DFT results

Tm₄Ir₇Ge₆ in Im3̄m by r2SCAN → plasma energy in r2SCAN 2.64 eV, resistivity at 300 K of a square wire 8 nm wide in r2SCAN 64.8 μΩ cm, phonon-limited resistivity at 77 K by Ziman's formula in r2SCAN 6.14 μΩ cm, Drude lifetime of the electrons at 300 K in r2SCAN 17.8 fs, rise of the phonon-limited resistivity with temperature at 300 K in r2SCAN 0.362 % per K, ratio of the highest to the lowest resistivity by direction in r2SCAN 1.00